Calculated properties

| Compound | Symmetry | System | Theory | Remark | Pair interaction energy (negative = attractive) [eV] |
|---|---|---|---|---|---|
| Zn9Hg9P2S16 | Cm, monoclinic | large pair separation | DFT-LDA | doubtful: it includes the strain energy of another functional's geometry | 0.101 |
| AlGe10Si | P1, triclinic | pair in the close arrangement | WC | doubtful: it includes the strain energy of another functional's geometry | 0.516 |
| Sr6Si4Sb7Se | P1, triclinic | pair in the close arrangement | PET-OMat-S (machine-learned potential) | - | 0.937 |
| Te8I | C2, monoclinic | large pair separation | DFT-LDA | doubtful: it includes the strain energy of another functional's geometry | -0.232 |
| BC8 | - | sheet, middle pair | RPBE | doubtful: it includes the strain energy of another functional's geometry | 0.378 |
| SnAl7Te2Se2S4 | Cm, monoclinic | large pair separation | PBE+D3(BJ) | doubtful | 0.093 |
| Sr8H8Br7Cl | P4mm | far pair | SevenNet-l3i5+D3(BJ) (machine-learned potential) | - | -0.006 |
| Si8C7N | P-4m2 | far pair | DFT (PBE) | doubtful: it includes the strain energy of another functional's geometry | 0.295 |
| Y2Sc2Si2O9F | P1 | middle pair | DFT (PBEsol) | doubtful: the reference from which the result counts may be unsound | 0.314 |
| Cd9TeSe8 | Cm, monoclinic | pair in the close arrangement | DFT (PBEsol) | doubtful: it includes the strain energy of another functional's geometry | 0.006 |
| BC15 | - | two-dimensional crystal, pair in the close arrangement | DFT (PBE) | doubtful: it includes the strain energy of another functional's geometry | 0.853 |
| Zn16Ga2Se3S6Te9 | P1 | middle pair | DFT (PBEsol) | doubtful | -0.252 |
| Pt2Sn2S2SbSe5 | P3m1, trigonal | pair arrangement: intermediate | PET-MAD-S 1.6 (machine-learned potential) | doubtful: it includes the strain energy of another functional's geometry | 0.920 |
| GeAs5Te9 | P1 | close pair | DFT-LDA | doubtful: it includes the strain energy of another functional's geometry | -0.056 |
| AlGa5SiAs5 | R3, rhombohedral | large pair separation | DFT (PBE) | - | 0.027 |
| Si6ON7 | P1 | far pair | DFT (PBEsol) | doubtful: it includes the strain energy of another functional's geometry | -2.055 |